1. BaAu2AsSe4 (I222): r2SCAN+rVV10 modulus of the arsenic nuclear quadrupole coupling e²Qq/h 8.56 MHz, maximum arsenic nuclear quadrupole resonance (NQR) frequency 4.57 MHz, principal EFG component Vzz at the Se site -31.7 ×10²¹ V/m², asymmetry parameter of the electric field gradient at Se 0.85
2. BaAgZnIn2 (Imm2): r2SCAN avg. Bader charge (Ba) 1.25 e, avg. Bader charge (Ag) -0.48 e, avg. Bader charge (Zn) -0.24 e, avg. Bader charge (In) -0.27 e
3. gamma′-Fe3NiN: r2SCAN (remark: metallic, and in good metals electrons carry most of the heat) B/G 3.72, longitudinal sound velocity vL 6.11 km/s, transverse elastic wave velocity vt 2.72 km/s, average sound velocity 3.07 km/s, Debye temp. 414 K, κL,min 1.3 W/m-K
4. Ag2Al2Se3S (C2): r2SCAN electron effective mass at 6° from the normal to the bc plane 0.19 m0, electron effective mass along b 0.20 m0, electron effective mass me* at 6° from c 0.20 m0
5. La2NiRhSn4 (Amm2, orthorhombic): r2SCAN mean atoms-in-molecules (AIM) basin volume for La 24.0 Å3, mean atoms-in-molecules (AIM) basin volume for Ni 16.9 Å3, mean atoms-in-molecules (AIM) basin volume for Rh 22.7 Å3, mean atoms-in-molecules (AIM) basin volume for Sn 26.6 Å3
6. CaPd2As2 (P4/nmm, tetragonal): r2SCAN dNN(Pd–As) 2.43 Å, dNN(Ca–As) 3.28 Å
7. Sc2TiMnSi2 (P-4m2, tetragonal): r2SCAN formation energy from the elements -0.71 eV atom⁻¹
8. Rb2SmHoSe4 (P2/m, monoclinic): r2SCAN+rVV10 4p orbital population per Rb atom (occupied states) 6.0, band center ε_4p − E_VBM of occupied Rb states -10.48 eV, 5d orbital population per Sm atom (occupied states) 1.8, 5d orbital population per Ho atom (occupied states) 1.8, 4p orbital population per Se atom (occupied states) 4.9, band center ε_4p − E_VBM of occupied Se states -1.50 eV